Calculated properties

We ran rev-vdW-DF2 on MgCu2Se2 (space group R-3m) (remark: doubtful: it includes the strain energy of another functional's geometry) and found that its formation enthalpy is -0.5 eV atom⁻¹.
When CsSnBi (space group P6₃mc) is calculated with N12 (remark: doubtful: it includes the strain energy of another functional's geometry), the formation enthalpy is -0.2 eV atom⁻¹.
We ran MACE-MPA-0 (machine-learned potential) on Ni5Al3 (space group Pbam) and found that its formation enthalpy is -0.6 eV atom⁻¹.
We ran BLYP on La₄Au₂Ag₃ (space group P-3m1) (remark: doubtful: it includes the strain energy of another functional's geometry) and found that its formation enthalpy is -0.5 eV atom⁻¹.
We ran DFT-PBEsol on SnGe₄S₄Te (space group R3m) and found that its formation enthalpy is -0.2 eV atom⁻¹.
We ran rVV10 on Sn2Se3 (space group R-3m) and found that its formation enthalpy is -0.4 eV atom⁻¹.
We ran DFT (r2SCAN) on Mg₅BeNiO₈ (space group Immm) and found that its formation enthalpy is -2.5 eV atom⁻¹.
We ran hybrid DFT (HSE06) on KRuTeO6 (space group P312) (remark: not the ground state) and found that its formation enthalpy is -1.1 eV atom⁻¹.